Simulation summary

When Sr2Pd3Sb2 (C2/m, #12) is calculated with r2SCAN, the field gradient Vzz (Sr) is 5.17 ×10²¹ V/m², the field gradient's asymmetry (Sr) is 0.54, the quadrupole coupling size (Sr) is 38.1 MHz, the highest NQR line (Sr) is 6.20 MHz, the field gradient Vzz (Sb) is -17.0 ×10²¹ V/m² and the field gradient's asymmetry (Sb) is 0.65. When Sc8PtCu2 (C2/m) is calculated with r2SCAN, the log moment slope with log volume is 0.24 and the hydrostatic bulk modulus is 78.3 GPa. When Na2TiS3 (C2/m, #12) is calculated with r2SCAN shifted to the HSE06 gap, the theoretical onset above band gap is 0.25 eV, the onset of direct absorption at 10 per μm is 2.38 eV, the direct absorption at 589 nm is 0.00 per μm and the efficiency of an ideal solar cell 0.5 μm thick by direct absorption is 14.3 %. We ran r2SCAN on GdCoOs (Imma, #74) and found that its states at Fermi level with spin-orbit coupling is 0.54 per eV per atom. When TlCuFeF6 (C2, #5) is calculated with r2SCAN+U shifted to the HSE06 gap, the onset of direct absorption at 1 per μm is 3.93 eV, the theoretical onset above band gap is 0.11 eV, the onset of direct absorption at 10 per μm is 5.71 eV, the direct absorption at 589 nm is 0.00 per μm and the efficiency of an ideal solar cell 0.5 μm thick by direct absorption is 0.1 %. We ran r2SCAN on Ti5ZnSb3 (P63/mcm, #193) and found that its nearest neighbours (Ti–Zn) is 2.60 Å, its nearest neighbours (Ti–Ti) is 2.75 Å and its nearest neighbours (Ti–Sb) is 2.79 Å. When Cs2Li2HfSe4 (C222, #21) is calculated with r2SCAN+rVV10, the mean Bader basin volume (Cs) is 38.8 Å³, the mean Bader basin volume (Li) is 3.9 Å³, the mean Bader basin volume (Hf) is 15.5 Å³ and the mean Bader basin volume (Se) is 44.6 Å³. We ran r2SCAN shifted to the HSE06 gap on K2Li2SeS (P4mm, #99) and found that its refractive index at long wavelengths is 1.93, its electronic permittivity is 3.72, its refractive index at 589 nm is 2.00, its birefringence at long wavelengths is 0.015, its birefringence at 589 nm is 0.020 and its Abbe number is 19.